| formula | case | theory | remark | shortest bond length between an F atom of the adsorbate and an Hf atom of the surface [angstrom] | shortest bond length between an C atom of the adsorbate and an O atom of the surface [angstrom] | shortest H···F hydrogen-bond distance (surface O-H donor) [angstrom] | largest Δr(C–F) upon adsorption [angstrom] |
|---|---|---|---|---|---|---|---|
| CF3 adsorbed on hydroxylated monoclinic HfO2(-111), with 2.3 terminal OH and 2.3 bridging OH per nm² | coverage 0.76 per nm², intact | r²SCAN+rVV10 | a bond of the surface opens | 2.35 | 1.26 | 2.18 | 0.141 |